Within PBE, CsI [#221] (at the lattice parameters of TlI) is found to have a mean nearest-neighbour (NN) spacing of 3.705 Å and a ⟨d⟩ from the Cs site to its 8 NNs of 3.705 Å.
MoNbS8Ti2 [#12] was studied in PBEsol, where its crystallographic density Dx equals 4.152 g/cm³, its mean nearest-neighbour (NN) spacing equals 2.411 Å, its lattice parameter a equals 11.43 Å, its cell parameter along the b axis equals 6.867 Å, its unit-cell parameter c equals 6.625 Å and its lattice parameter β (conventional cell) equals 123.7 °.
HfNbO8V2 [#12] (ferromagnetic (110) sheets with alternating magnetization) was studied in LDA, where its calculated E_gap equals 0.0 eV.
VSn2S5Se [P3m1] (-1.6% uniaxial strain along [1-100]) was studied in rev-vdW-DF2, where its lattice parameter a equals 3.546 Å, its unit-cell parameter c equals 17.63 Å, its crystallographic density Dx equals 4.518 g/cm³, its mean nearest-neighbour (NN) spacing equals 2.514 Å, its shortest Sn–neighbor distance in the first coordination shell equals 2.550 Å and its d_max from Sn to its first coordination shell equals 2.569 Å.